With PBEsol, we obtain for BiGaS3 (space group P21/m) an avg. NN distance at the Ga site (6 neighbors) of 2.610 Å. With PBE, we obtain for Sc2GaAlN4 (space group Cm, monoclinic) an avg. NN distance at the Ga site (6 neighbors) of 2.193 Å. With PBEsol, we obtain for BaCuGaH6 (space group F-43m, cubic) (remark: doubtful) an avg. NN distance at the Ga site (6 neighbors) of 1.898 Å. With r2SCAN, we obtain for GaSc3AlN5 (space group Cm, monoclinic) an avg. NN distance at the Ga site (6 neighbors) of 2.180 Å. Calculations on GaSbTe3 (space group Cc, monoclinic) with PBE yield an avg. NN distance at the Ga site (6 neighbors) of 3.161 Å. Calculations on Sc3Ga2Al3N8 (space group Cm, monoclinic) with r2SCAN yield an avg. NN distance at the Ga site (6 neighbors) of 2.142 Å. With PBEsol, we obtain for GaSc6InN8 (space group C2/m, monoclinic) an avg. NN distance at the Ga site (6 neighbors) of 2.205 Å. With PBEsol, we obtain for GaInN2 (space group Cm, monoclinic) an avg. NN distance at the Ga site (6 neighbors) of 2.184 Å. With r2SCAN, we obtain for Ga2ScIn3N6 (space group C2) an avg. NN distance at the Ga site (6 neighbors) of 2.197 Å. With PBE+D3(BJ), we obtain for GaSbSeTe2 (space group C2/m, monoclinic) an avg. NN distance at the Ga site (6 neighbors) of 2.840 Å.